At the r²SCAN level, a Zn atom (bonded to 5 O; 3.97 Å from the defect) at interstitial H (charge -1; as a hydroxyl; nearest metals Ga at 2.3 Å, Ga at 2.4 Å, Ga at 3.0 Å, Ga at 3.0 Å and Ga at 3.1 Å) in a-InGaZnO4 (low density, 5.53 g/cc) (remark: not checked against measurements; a learned potential made the glass; metals trap two of the electrons, and in HSE06 such forms are almost never as stable as charge +1; includes a lasting rearrangement of the glass; without the cell's charged background, about 0.2 eV higher per unit of positive charge; with the core hole its sign may differ) shows a Zn 1s XPS binding energy shift (initial-state approximation) referenced to the mean of all Zn sites in the defect-free film of -0.45 eV and a Zn 1s binding energy shift without final-state effects, relative to the same atom in the absence of the defect of 0.22 eV.
At the r²SCAN level, a Zn atom (neighbours O at 2.01, 2.04, 2.05 and 2.33 Å; H at 1.64 Å; nearest metal Zn at 2.67 Å; 1.64 Å from the defect) at interstitial H (charge -1; as H on metal; nearest metals Zn at 1.6 Å, Zn at 1.7 Å, Zn at 2.7 Å, Zn at 3.0 Å and Zn at 3.0 Å) in amorphous In-Ga-Zn oxide (In:Ga:Zn = 1:3:6) (remark: not checked against measurements; a learned potential made the glass; usually not the lowest form at this charge; without the cell's charged background, about 0.2 eV higher per unit of positive charge; with the core hole its sign may differ) shows a Zn 1s XPS binding energy shift (initial-state approximation) referenced to the mean of all Zn sites in the defect-free film of 0.61 eV and a Zn 1s binding energy shift without final-state effects, relative to the same atom in the absence of the defect of 0.02 eV.
At the r²SCAN level, a Zn atom (bonded to 3 O; to 4 O without the defect; 2.29 Å from the defect) at an O vacancy (charge +2; the missing O was bonded to 1 Ga and 3 Zn; nearest metals Zn at 1.8 Å, Zn at 2.3 Å, Zn at 2.3 Å, Ga at 2.3 Å and Ga at 3.2 Å) in amorphous phase of In-Ga-Zn-O with 1:1:4 cation stoichiometry (remark: not checked against measurements; a learned potential made the glass; includes a lasting rearrangement of the glass; without the cell's charged background, about 0.2 eV higher per unit of positive charge; with the core hole its sign may differ) shows a Zn 1s XPS binding energy shift (initial-state approximation) referenced to the mean of all Zn sites in the defect-free film of 1.05 eV and a Zn 1s binding energy shift without final-state effects, relative to the same atom in the absence of the defect of 0.84 eV.
At the r²SCAN level, a Zn atom (bonded to 4 O; 3.24 Å from the defect) at an O vacancy (charge +2; the missing O was bonded to 4 In; nearest metals In at 1.7 Å, In at 2.1 Å, In at 2.3 Å, In at 2.5 Å and Zn at 3.2 Å) in amorphous phase of In-Ga-Zn-O with 5:1:6 cation stoichiometry (remark: not checked against measurements; a learned potential made the glass; includes a lasting rearrangement of the glass; without the cell's charged background, about 0.2 eV higher per unit of positive charge; with the core hole its sign may differ) shows a Zn 1s XPS binding energy shift (initial-state approximation) referenced to the mean of all Zn sites in the defect-free film of 0.59 eV and a Zn 1s binding energy shift without final-state effects, relative to the same atom in the absence of the defect of 0.35 eV.
At the r²SCAN level, a Zn atom (bonded to 3 O; to 4 O without the defect; 2.39 Å from the defect) at an O vacancy holding one H (charge +1; as H on metal; the missing O was bonded to 4 Zn; nearest metals Zn at 1.7 Å, Zn at 2.0 Å, Zn at 2.4 Å, Zn at 2.6 Å and Zn at 3.4 Å) in amorphous In-Zn oxide (In:Zn = 1:3) (remark: not checked against measurements; a learned potential made the glass; includes a lasting rearrangement of the glass; without the cell's charged background, about 0.2 eV higher per unit of positive charge; with the core hole its sign may differ) shows a Zn 1s XPS binding energy shift (initial-state approximation) referenced to the mean of all Zn sites in the defect-free film of 0.67 eV and a Zn 1s binding energy shift without final-state effects, relative to the same atom in the absence of the defect of 0.81 eV.
At the r²SCAN level, a Zn atom (neighbours O at 1.91, 1.91 and 1.98 Å; H at 1.74 Å; nearest metal Zn at 3.03 Å; 1.74 Å from the defect) at an O vacancy holding one H (charge +1; as H on metal; the missing O was bonded to 3 In and 1 Zn; nearest metals Zn at 1.9 Å, In at 2.1 Å, In at 2.5 Å, In at 2.6 Å and Zn at 3.5 Å) in amorphous phase of In-Ga-Zn-O with 2:1:1 cation stoichiometry (remark: not checked against measurements; a learned potential made the glass; without the cell's charged background, about 0.2 eV higher per unit of positive charge; with the core hole its sign may differ) shows a Zn 1s XPS binding energy shift (initial-state approximation) referenced to the mean of all Zn sites in the defect-free film of 0.69 eV and a Zn 1s binding energy shift without final-state effects, relative to the same atom in the absence of the defect of 0.91 eV.
According to r²SCAN, a Zn atom (bonded to 5 O; 3.45 Å from the defect) at an O vacancy holding one H (charge +1; as H on metal; the missing O was bonded to 2 In and 1 Ga; nearest metals Ga at 1.7 Å, In at 2.2 Å, In at 2.3 Å, Zn at 2.7 Å and Zn at 3.5 Å) in amorphous phase of In-Ga-Zn-O with 4:2:3 cation stoichiometry (remark: not checked against measurements; a learned potential made the glass; without the cell's charged background, about 0.2 eV higher per unit of positive charge; with the core hole its sign may differ) has a Zn 1s XPS binding energy shift (initial-state approximation) referenced to the mean of all Zn sites in the defect-free film of 0.04 eV and a Zn 1s binding energy shift without final-state effects, relative to the same atom in the absence of the defect of 0.12 eV.
At the r²SCAN level, a Zn atom (bonded to 4 O; 2.58 Å from the defect) at interstitial H (charge -1; as a hydroxyl; nearest metals Zn at 2.6 Å, In at 2.6 Å, In at 2.7 Å, Ga at 3.0 Å and Ga at 3.1 Å) in amorphous phase of In-Ga-Zn-O with 1:3:2 cation stoichiometry (remark: not checked against measurements; a learned potential made the glass; metals trap two of the electrons, and in HSE06 such forms are almost never as stable as charge +1; without the cell's charged background, about 0.2 eV higher per unit of positive charge; with the core hole its sign may differ) shows a Zn 1s XPS binding energy shift (initial-state approximation) referenced to the mean of all Zn sites in the defect-free film of 0.07 eV and a Zn 1s binding energy shift without final-state effects, relative to the same atom in the absence of the defect of -0.11 eV.